DFT results

With RPBE, we obtain for diffusion of the pair of substitutional Ti and a vacancy on Ni sites along the Σ9 (221)[1-10] symmetric tilt grain boundary in CsCl-type NiAl (remark: not checked against measurements) a segregation energy referenced to the identical defect in bulk NiAl (negative values favor segregation) of -1.12 eV.